First-principles data

Q: What does r2SCAN+U give for CaNiO7P2 (space group #2)?
A: The pressure coefficient of the highest-frequency mode is 5.8 cm-1/GPa, the Grüneisen parameter γi of the highest-wavenumber mode is 0.44, the minimum mode Grüneisen parameter γ_min (ω ≥ 50 cm-1) is -0.4 and the B0 is 89 GPa.

Task: estimate the HSE06 result for Cu 2p3/2 in Cr4CuInS8 (space group #216).
Answer: binding energy relative to the valence band maximum 928.99 eV